Q: What does r²SCAN give for a (110) slab of AlCo2Ta2Sb [I-42d] (thickness t = 10.2 Å)?
A: The nearest-neighbor distance averaged over all atoms is 2.437 angstrom, the vertical distance between the film's topmost and bottommost nuclei is 8.793 angstrom and the shortest nearest-neighbor distance is 2.382 angstrom.

Task: estimate the r²SCAN result for the (001) surface of Ta2W3Si10 [C2/m] (10.2 Å film).
Answer: nearest-neighbor distance averaged over all atoms 2.599 angstrom, vertical distance between the film's topmost and bottommost nuclei 8.075 angstrom and shortest nearest-neighbor distance 2.585 angstrom

Task: estimate the HSE06 result for a (100) slab of Al2BAs3 [Imm2] (thickness t = 11.2 Å).
Answer: nearest-neighbor distance averaged over all atoms 2.198 angstrom, vertical distance between the film's topmost and bottommost nuclei 9.930 angstrom and shortest nearest-neighbor distance 2.033 angstrom

Task: estimate the r²SCAN result for the (100) surface of NaLi2CrO4 [I-42m] (12.5 Å film).
Answer: nearest-neighbor distance averaged over all atoms 1.838 angstrom, vertical distance between the film's topmost and bottommost nuclei 11.78 angstrom and shortest nearest-neighbor distance 1.657 angstrom

Task: estimate the r²SCAN result for a (110) slab of Cr2CoSe4 [C2/m] (thickness t = 10.2 Å).
Answer: nearest-neighbor distance averaged over all atoms 2.433 angstrom, vertical distance between the film's topmost and bottommost nuclei 9.429 angstrom and shortest nearest-neighbor distance 2.392 angstrom

Task: estimate the r²SCAN result for a (001) slab of IrTaSi [Pnma] (thickness t = 10.9 Å).
Answer: nearest-neighbor distance averaged over all atoms 2.472 angstrom, vertical distance between the film's topmost and bottommost nuclei 9.395 angstrom and shortest nearest-neighbor distance 2.366 angstrom

Task: estimate the HSE06 result for a (11-20) slab of TlLuS2 [R-3m] (thickness t = 5.8 Å).
Answer: nearest-neighbor distance averaged over all atoms 2.746 angstrom, vertical distance between the film's topmost and bottommost nuclei 4.351 angstrom and shortest nearest-neighbor distance 2.544 angstrom

Task: estimate the r²SCAN result for a (100) slab of In3PAs2 [I-4m2] (thickness t = 6.4 Å).
Answer: nearest-neighbor distance averaged over all atoms 2.592 angstrom, vertical distance between the film's topmost and bottommost nuclei 4.821 angstrom and shortest nearest-neighbor distance 2.538 angstrom

Q: What does r²SCAN give for a (11-20) slab of In2AuNi [P-3m1] (thickness t = 6.2 Å)?
A: The nearest-neighbor distance averaged over all atoms is 2.587 angstrom, the vertical distance between the film's topmost and bottommost nuclei is 4.104 angstrom and the shortest nearest-neighbor distance is 2.575 angstrom.

Q: What does HSE06 give for a (11-20) slab of AlInPSb [P3m1] (thickness t = 10.6 Å)?
A: The nearest-neighbor distance averaged over all atoms is 2.515 angstrom, the vertical distance between the film's topmost and bottommost nuclei is 9.768 angstrom and the shortest nearest-neighbor distance is 2.292 angstrom.

Q: What does r²SCAN give for a (001) slab of Y2C [Fd-3m] (thickness t = 10.2 Å)?
A: The nearest-neighbor distance averaged over all atoms is 2.424 angstrom, the vertical distance between the film's topmost and bottommost nuclei is 7.819 angstrom and the shortest nearest-neighbor distance is 2.377 angstrom.

Task: estimate the PBEsol result for a (11-20) slab of HgNaCsF6 [P312] (thickness t = 11.8 Å).
Answer: nearest-neighbor distance averaged over all atoms 2.131 angstrom, vertical distance between the film's topmost and bottommost nuclei 11.21 angstrom and shortest nearest-neighbor distance 1.938 angstrom

Q: What does r²SCAN give for the (11-20) surface of Y2PtTe [R-3m] (8.2 Å film)?
A: The nearest-neighbor distance averaged over all atoms is 2.810 angstrom, the vertical distance between the film's topmost and bottommost nuclei is 6.743 angstrom and the shortest nearest-neighbor distance is 2.687 angstrom.

Q: What does HSE06 give for the (010) surface of Ba2SrWO6 [C2/m] (9.0 Å film)?
A: The nearest-neighbor distance averaged over all atoms is 2.113 angstrom, the vertical distance between the film's topmost and bottommost nuclei is 8.497 angstrom and the shortest nearest-neighbor distance is 1.801 angstrom.

Q: What does r²SCAN give for a (111) slab of La3Sb [Pm-3m] (thickness t = 8.5 Å)?
A: The nearest-neighbor distance averaged over all atoms is 3.409 angstrom, the vertical distance between the film's topmost and bottommost nuclei is 5.741 angstrom and the shortest nearest-neighbor distance is 3.335 angstrom.

Q: What does PBEsol give for a (100) slab of Al3GaBAs5 [Imm2] (thickness t = 7.7 Å)?
A: The nearest-neighbor distance averaged over all atoms is 2.332 angstrom, the vertical distance between the film's topmost and bottommost nuclei is 6.931 angstrom and the shortest nearest-neighbor distance is 2.038 angstrom.